| Compound | System | Theory | Result |
|---|---|---|---|
| the gas-phase insertion Mo((CH3)3CN)2Cl2 + SiH2 → Mo((CH3)3CN)2(SiH2Cl)Cl | - | ωB97X-D3(BJ) | Mo-Cl distance (reacting bond in the first reactant) 2.29 Å; Mo-Cl Mayer bond order (reacting bond in the first reactant) 0.93; Hirshfeld charge on the Mo in the first reactant 0.70 e |
| TS for the homogeneous vapor-phase exchange of ligands that converts Mo(C2H5)Cl3 and Zn(C2H5)2 into Mo(C2H5)2Cl2 and Zn(C2H5)Cl | triplet pathway | ωB97X-D3(BJ) | Mo-Cl distance (breaking bond) 2.37 Å; Mo-Cl Mayer bond order (breaking bond) 0.89; Zn-C distance (breaking bond) 2.05 Å; Zn-C Mayer bond order (breaking bond) 0.68; Mo-C distance (forming bond) 2.55 Å; Mo-C Mayer bond order (forming bond) 0.34 |
| the transition state of the gas-phase silylation Mo((CH3)3CN)2Cl2 + Si2H6 → Mo((CH3)3CN)2(SiH3)Cl + SiH3Cl | singlet path | ωB97X-D3(BJ) | Mo-Cl distance (breaking bond) 2.45 Å; Mo-Cl Mayer bond order (breaking bond) 0.73; Si-Si distance (breaking bond) 2.66 Å; Si-Si Mayer bond order (breaking bond) 0.46; Mo-Si distance (forming bond) 2.65 Å; Mo-Si Mayer bond order (forming bond) 0.55 |
| reactant complex (RC) of the protolysis Mo(OH)2Cl2(g) + H2O(g) → Mo(OH)3Cl(g) + HCl(g) | spin triplet | ωB97X-D3(BJ) | Mo-Cl distance (bond that the reaction breaks) 2.29 Å; Mo-Cl Mayer bond order (bond that the reaction breaks) 0.94; H-O distance (bond that the reaction breaks) 0.97 Å; H-O Mayer bond order (bond that the reaction breaks) 0.95; Mo-O distance (bond that the reaction forms) 2.25 Å; Mo-O Mayer bond order (bond that the reaction forms) 0.34 |
| reaction of MoCl4 with PH3 to form Mo(PH2)Cl3 and HCl in the gas phase | - | ωB97X-D3(BJ) | Mo-Cl distance (reacting bond in the first reactant) 2.22 Å; Mo-Cl Mayer bond order (reacting bond in the first reactant) 1.12; Hirshfeld charge on the Mo in the first reactant 0.61 e; H-P distance (reacting bond in the second reactant) 1.42 Å; H-P Mayer bond order (reacting bond in the second reactant) 0.98 |
| MoOCl4 + GeH3 → MoOCl3 + GeH3Cl (abstraction, gas phase) | - | ωB97X-D3(BJ) | Mo-Cl distance (reacting bond in the first reactant) 2.27 Å; Mo-Cl Mayer bond order (reacting bond in the first reactant) 1.09; Hirshfeld charge on the Mo in the first reactant 0.82 e |
| TS for the homogeneous vapor-phase exchange of ligands that converts MoO2(CH3)Cl and Al(CH3)3 into MoO2(CH3)2 and Al(CH3)2Cl | singlet PES | ωB97X-D3(BJ) | Mo-Cl distance (breaking bond) 3.00 Å; Mo-Cl Mayer bond order (breaking bond) 0.24; Al-C distance (breaking bond) 3.12 Å; Al-C Mayer bond order (breaking bond) 0.07; Mo-C distance (forming bond) 2.13 Å; Mo-C Mayer bond order (forming bond) 1.02 |
| reactant complex of the gas-phase ligand exchange Mo((CH3)3CN)2Cl2 + BH3 → MoH((CH3)3CN)2Cl + BH2Cl | calculated as a singlet | ωB97X-D3(BJ) | Mo-Cl distance (bond that the reaction breaks) 2.28 Å; Mo-Cl Mayer bond order (bond that the reaction breaks) 1.04; B-H distance (bond that the reaction breaks) 1.26 Å; B-H Mayer bond order (bond that the reaction breaks) 0.70; Mo-H distance (bond that the reaction forms) 2.10 Å; Mo-H Mayer bond order (bond that the reaction forms) 0.26 |
| MoOCl3·HN(CH3)2 reactant complex preceding gas-phase protolysis to MoO(N(CH3)2)Cl2 + HCl | spin doublet | ωB97X-D3(BJ) | Mo-Cl distance (bond that the reaction breaks) 2.32 Å; Mo-Cl Mayer bond order (bond that the reaction breaks) 0.94; H-N distance (bond that the reaction breaks) 1.02 Å; H-N Mayer bond order (bond that the reaction breaks) 0.94; Mo-N distance (bond that the reaction forms) 2.24 Å; Mo-N Mayer bond order (bond that the reaction forms) 0.47 |
| the reactant complex of the gas-phase silylation MoCl4 + Si2Cl6 → Mo(SiCl3)Cl3 + SiCl4 | triplet | ωB97X-D3(BJ) | Mo-Cl distance (bond that the reaction breaks) 2.24 Å; Mo-Cl Mayer bond order (bond that the reaction breaks) 1.08; Si-Si distance (bond that the reaction breaks) 2.32 Å; Si-Si Mayer bond order (bond that the reaction breaks) 0.90; Mo-Si distance (bond that the reaction forms) 4.14 Å; Mo-Si Mayer bond order (bond that the reaction forms) 0.00 |